compound; space group; method; result; experiment
Cu2Sc; #139; r²SCANh; "lattice constant a 3.272 Å; lattice constant c 8.331 Å"; -
AgI; F-43m; DFT-r2SCAN; electronic permittivity 4.63; electronic permittivity = 4.72 (zinc blende)